According to DFT-LDA, KTaO₃ with the perovskite structure ((110) film at +2% biaxial strain, space group Cmm2) (remark: not checked against measurements) has a strain energy relative to the stress-free cell of 56.8 meV per formula unit and a mean in-plane stress (positive if tensile) of 6.6 GPa.
At the DFT-LDA level, the Sr₄Hf₃O₁₀ member of the Ruddlesden-Popper homologous series (biaxially strained (001) film, ε = 0%, space group P21/c) (remark: not checked against measurements; the Ruddlesden-Popper cell can't hold tilts that may lower it) shows a strain energy relative to the stress-free cell of 0.2 meV per formula unit and a mean in-plane stress (positive if tensile) of 0.0 GPa.